Simulation summary

| crystal | space group | case | method | remark | result |
|---|---|---|---|---|---|
| Ti2Nb2MoNi | P4mm | +1.5% biaxial strain in the (110) plane | HSE06 hybrid DFT | - | density of electronic states g(E) within roughly 0.2 eV on either side of the Fermi level 0.761 states/eV per atom |
| tetragonal HgI | I4/mmm | external pressure of 0.5 GPa | DFT-LDA | - | hole conductivity effective mass (directional harmonic mean) 0.458 m_0 |
| NbTaGe | P4/nmm | - | rSCAN | - | density of electronic states g(E) within roughly 0.2 eV on either side of the Fermi level 0.491 states/eV per atom |
| orthorhombic Ag₂HgSnTe₄ | Pmm2 | - | SevenNet-0 (machine-learned potential) | - | V/N 35.2 Å³ per atom |
| cubic Mn₂₃C₆ | Fm3̄m | external pressure of 6 GPa | GAM | - | magnetic moment per atom 0.59 μ_B/atom |
| Nb4Ta3Mo2 | P-3m1 | on the lattice of Nb4W3Mo2 | DFT (PBEsol) | doubtful | density of electronic states g(E) within roughly 0.2 eV on either side of the Fermi level 0.950 states/eV per atom |
| monoclinic Rb₃KZn₂Pb₂ | Pm | ε_biax = -1.5% in the (001) plane | HSE06 hybrid DFT | - | calculated direct gap Eg,dir 0.752 eV |
| trigonal Co₂Cu₇ | P3̄1m | - | DFT-LDA | - | density of electronic states g(E) within roughly 0.2 eV on either side of the Fermi level 0.594 states/eV per atom; degree of spin polarisation around EF -40.09 %; largest on-site spin moment 1.408 μB |
| cubic Ta₂MoRe | Fm3̄m | - | rSCAN | - | V/N 16.4 Å³ per atom |
| orthorhombic AgCuHgSnSe₄ | Ama2 | - | SevenNet-0 (machine-learned potential) | - | V/N 27.3 Å³ per atom |
| tetragonal Ir₅CoAl₄ | P4/mmm | - | PET-OMat-S (machine-learned potential) | - | incompressibility 230 GPa |
| Pt3ZrTeSe7 | P3m1 | -3% uniaxial strain along [11-20] | r2SCAN+D3(BJ) | - | density of electronic states g(E) within roughly 0.4 eV on either side of the Fermi level 0.180 states/eV per atom; energy relative to the unstrained structure 7.670 meV/atom; uniaxial tensile stress (negative in compression) -3.593 GPa |